1. hexagonal Al1 H1 Na1 Sb1 [P6$_3$mc]: r2SCAN average electron effective mass 0.28 m_e
2. tetragonal ordered MgCuAs$_{0.25}$P$_{0.75}$ [I4mm]: LDA (remark: doubtful: it includes the strain energy of another functional's geometry) formation energy per atom -0.41 eV/atom
3. cubic Ca1 F6 Sn1 [Fm$\bar{3}$m], at p = 4 GPa: SG4 softest optical mode frequency at q = 0 (negative if unstable) -75.92 cm^-1, mean clamped-ion dielectric constant 1.913, long-wavelength index of refraction (isotropic average) 1.383, optical anisotropy Δn (n$_e$ − n$_o$) 0.000
4. hexagonal As4 I1 K1 O6 [P6/mmm]: PBEsol (remark: without LO-TO splitting) highest optical phonon frequency at Γ 768 cm^-1
5. rhombohedral Al1 Ca1 Cu2 [R$\bar{3}$m]: PET-OMAD-S (machine-learned potential) softest optical mode frequency at q = 0 (negative if unstable) 105.4 cm^-1
6. hexagonal Ga1 La1 Ni1 [P$\bar{6}$m2]: optB86b-vdW computed VBM–CBM gap 0.00 eV
7. tetragonal Ag2 Cd1 Te4 V1 [I$\bar{4}$2m], -1.5% [001] uniaxial strain: HISS (remark: doubtful: it relaxed to a cell whose proportions differ from the given one's by over 8%) computed VBM–CBM gap 0.00 eV
8. orthorhombic Hf1 O4 Sn1 [Pmmm]: PET-OMAD-S (machine-learned potential) average volume per atom 12.3 Å3/atom
9. rhombohedral trizirconium tetranitride [R$\bar{3}$m], (0001)-plane biaxial strain: +0.8%: HSE06 computed VBM–CBM gap 1.97 eV [measured: unstrained Zr3N4 (cubic Th3P4 type, I-43d): band gap = 1.6 eV (direct; spectroscopy combined with theory, soft X-ray spectroscopy)]
10. orthorhombic Br3 Cl3 Cs2 In1 Na1 [Fmm2]: MACE-MPA-0 (machine-learned potential) (remark: doubtful: the cell and its end members may not have kept one structure) ΔH$_{mix}$ relative to Cs$_2$NaInCl$_6$ (Fm$\bar{3}$m) and Cs$_2$NaInBr$_6$ (Fm$\bar{3}$m) 5.784 meV atom⁻¹
11. tetragonal Ag4 I5 Na1 [I4/mmm]: PBEsol C$_{33}$ 66.08 GPa, C$_{44}$ 9.55 GPa, polycrystalline Poisson's ratio ν (Hill average) 0.352, longitudinal wave velocity of the polycrystalline aggregate 2.910 km s⁻¹, transverse elastic wave velocity in the polycrystal 1.390 km s⁻¹, θ$_D$^el 153.8 K
12. rhombohedral gallium(III) nitride [R3m], (0001)-plane biaxial strain: -1.6%: TASK computed VBM–CBM gap 2.95 eV [measured: unstrained GaN (2H, P63mc): band gap = 3.39 eV (direct)]